DFT results

Zr3GeO8 (C2/m) by vdW-DF2 → E<sub>f</sub> -3.14 eV atom⁻¹
Na2PrTe2F (Cmmm, No. 65) by PBE → E<sub>f</sub> -1.68 eV atom⁻¹